Simulation summary

With r2SCAN meta-GGA, we obtain for a pair made of Mg incorporated on the Cu sublattice and Mg incorporated on the Cu sublattice (MgCu–MgCu) in cuprite Cu₂O (charge state +2) a net atomic charge from Bader analysis for one Cu atom 5.7 Å from the center of the defect of 0.58 e.
Calculations on a pair made of La incorporated on the Hf sublattice and Cu in an interstitial position (La(Hf)–Cuᵢ) in monoclinic HfO₂ (charge 0, atom: Cu with 5 O at 1.96 to 2.49 Å and 3 Hf at 2.50 to 2.79 Å, part of the defect) with r2SCAN meta-GGA yield a net Bader charge on Cu in the ground state of 0.64 e.
With r2SCAN on r2SCAN+rVV10 geometries, we obtain for a surface Cu atom (bonded to 9 Cu, and to N of the adsorbate; 0.2 Å above the adsorbate-free surface's top heavy atom) beside intact adsorbed HNEtMe on uncovered (111) face of copper (adsorbate coverage of 1.14 per nm²) a net Bader charge of the copper atom in the ground state of 0.16 e and a q_Bader(Cu) with the core hole (hole charge included) of 0.66 e.